ZrSi2NbN4 (No. 65) was studied in PBEsol, where its density equals 5.797 g/cm3, its average nearest-neighbor distance equals 2.178 angstrom, its lattice parameter a equals 6.168 angstrom, its lattice constant b equals 8.862 angstrom, its unit cell dimension c equals 3.106 angstrom and its average distance from the Si site to its 6 nearest neighbors equals 2.198 angstrom.
Within LDA, Sc2AlGa3N6 (No. 10) (remark: doubtful) is found to have a directionally averaged hole effective mass (harmonic mean) of 0.587 m_e.
Within optB88-vdW, Hf3CN2 (C2/m) is found to have a DOS near EF (about ±0.4 eV) of 0.244 states/eV per atom.
AgAs3 (No. 221) was studied in PBE (remark: doubtful: the k-mesh, or the interpolation on it, may be too coarse), where its DOS near EF (about ±0.2 eV) equals 0.625 states/eV per atom and its ⟨vF⟩ equals 6.464 10⁵ m/s.
La5Bi3 (P63/mcm) was studied in PBEsol, where its volume per atom equals 32.9 Å^3/atom.
Within PBEsol, ordered Sn0.2Si0.8C (No. 160) is found to have a volume per atom of 11.4 Å^3/atom.
Within MACE-MPA-0 (machine-learned potential), rhombohedral LaOF is found to have a relative energy E_rel (reference: P4/nmm structure) of 5.38 meV atom⁻¹.
Within PBE, Cr4Os2B (No. 227) is found to have a total magnetic moment per atom of 0.00 Bohr magnetons per atom.
Within HSEsol, Ge2V2Te5 (No. 164) (P-3m1 ordering, 0% unlike pairs) is found to have a maximum site-projected spin moment of 2.689 Bohr magnetons.
Within rev-vdW-DF2, Ge2Al2O5 (No. 164) is found to have a volume per atom of 11.1 Å^3/atom.
Within PBE, Li2BiNbO6 (R-3) (at 4 GPa) is found to have a volume change of -3.087 %.
W2Mo2S3Te5 (Pm) (-1.5% uniaxial strain along [100]) was studied in LDA, where its directionally averaged hole effective mass (harmonic mean) equals 2.628 m_e.
MgZnAl4O8 (No. 216) was studied in PBEsol, where its CBM effective mass equals 0.36 m_e.
Within PBEsol, Ge3Hf3N8 (No. 174) ((0001) in-plane biaxial strain of -2%) is found to have a strain-induced change in total energy of 8.757 meV atom⁻¹ and a mean biaxial stress (tension positive) of -4.415 GPa.
Within PBE, CuCoNiAl (No. 216) (remark: not the ground state) is found to have a density of 7.368 g/cm3, an average nearest-neighbor distance of 2.479 angstrom, a lattice parameter a of 5.725 angstrom and an average distance from the Cu site to its 8 nearest neighbors of 2.479 angstrom.
Al3Ge (No. 194) was studied in MACE-MPA-0 (machine-learned potential), where its volume per atom equals 17.0 Å^3/atom.